{"compound": "amorphous InGaZnO4 of low density (5.53 g/cm³)", "system": "hydroxyl's O at an O vacancy holding two H (charge +2)", "method": "r2SCAN meta-GGA", "remark": "such values missed their lab check; a learned potential made the glass; some sites include a lasting rearrangement of the glass", "site-averaged magnitude of C_Q for ¹⁷O (8 sites) [MHz]": 5.83, "smallest absolute ¹⁷O quadrupole coupling constant C_Q among 8 sites [MHz]": 4.03, "maximum magnitude of the ¹⁷O quadrupolar coupling constant C_Q over 8 sites [MHz]": 7.25, "1σ scatter of absolute ¹⁷O C_Q values over 8 sites [MHz]": 1.02}